Simulation summary

At the HSE06 level, Be on Ga's site next to a vacancy of As in zinc-blende GaAs (F-43m) (charge -1, spin 1/2, about Cs symmetry, nucleus: As with 4 Ga at 2.44 to 2.52 Å, 5.95 Å from the atom with the most spin, mean of 2 alike) (remark: this charge is never the stable one; the isotropic part lacks core polarization; in a test radical the isotropic part was over 25% off the all-electron value) shows an isotropic ⁷⁵As hyperfine coupling a of 118 MHz and an axial ⁷⁵As hyperfine coupling b (A∥ = a + 2b) of 7.49 MHz.